tetragonal WNb3Ta4 (space group No. 123); PET-OMat-S (machine-learned potential); E_f -0.02 eV per atom
wolframite-type NbScO4; optB86b-vdW; E_f -3.24 eV per atom
orthorhombic CoIr2Ru2 (space group No. 71); PET-OMat-S (machine-learned potential); E_f 0.04 eV per atom
rhombohedral Hg5Cd2Te7 (space group No. 160); DFT-r2SCAN; E_f -0.30 eV per atom
trigonal Ni2ZrP2 (space group No. 164); SCAN+rVV10; E_f -0.99 eV per atom
Cd3Ir2Ag (space group P4/mmm); RPA@r2SCAN; E_f 0.12 eV per atom
Sn6Se2Te3S (space group C2); DFT-r2SCAN; E_f -0.32 eV per atom
Cd2Sn2As2BiSb (space group C2); DFT (LDA); E_f 0.01 eV per atom